Computed values

DFT (r2SCAN) run on Al substituting for Sc at the coincidence interface of Al3Sc(111) with Ta-terminated WC-type TaN(0001), one antisite atom per 0.87 nm², matched at 1:4 surface cells, rotated by 0°, TaN strained by -1.6% and -1.6% (remark: not checked against measurements; an idealized interface, with no sites tried inside the TaN) finished: energy change on moving the solute from a substitutional site in bulk Al3Sc to the most stable segregation site = -0.94 eV
DFT (r2SCAN) run on S substituting for Al at the Σ11 (113)[1-10] symmetric tilt grain boundary in L12 Al3Sc, substituting for Al on the boundary plane, one solute atom per 1.11 nm² (remark: not checked against measurements) finished: E_seg relative to a substitutional site in bulk Al3Sc (negative if bound) = -0.56 eV
DFT (r2SCAN) run on Co substituting for Al at the coincidence interface of Al3Sc(111) with O-terminated α-quartz SiO2(0001), one solute atom per 0.87 nm², matched at 3:4 surface cells, rotated by 30°, SiO2 strained by 1.7% and 1.7% (remark: not checked against measurements; an idealized interface, with no sites tried inside the SiO2; the partner has distorted; a lower structure may exist; the solute relaxes over 1 Å off that site) finished: energy change on moving the solute from a substitutional site in bulk Al3Sc to the most stable segregation site = -1.16 eV
DFT (PBEsol) run on Si substituting for Al at the coincidence interface of Al3Sc(111) with Ti-terminated TiN(111), one solute atom per 0.87 nm², matched at 1:4 surface cells, rotated by 0°, TiN strained by -3.4% and -3.4% (remark: not checked against measurements; an idealized interface, with no sites tried inside the TiN) finished: energy change on moving the solute from a substitutional site in bulk Al3Sc to the most stable segregation site = -0.35 eV
DFT (r2SCAN) run on Sc substituting for Al at the metastable form of the coincidence interface of Al3Sc(111) with N-terminated wurtzite AlN(000-1), substituting on the most compressed Al site, one antisite atom per 1.16 nm², matched at 4:13 surface cells, rotated by 13.9°, AlN strained by 3.2% and 3.2% (remark: not checked against measurements; an idealized interface, with no sites tried inside the AlN; the clean interface may be only metastable) finished: E_seg relative to a substitutional site in bulk Al3Sc (negative if bound) = -0.79 eV
r2SCAN+rVV10 run on P substituting for Sc at the coincidence interface of Al3Sc(111) with two sheets of graphene, one solute in every 0.87 nm², 3:16 surface cells coincident, 30° twist, graphene lattice strained by 1.8% and 1.8% (remark: not checked against measurements; an idealized interface, with no sites tried inside the graphene; the solute relaxes over 1 Å off that site) finished: energy change on moving the solute from a substitutional site in bulk Al3Sc to the most stable segregation site = -2.02 eV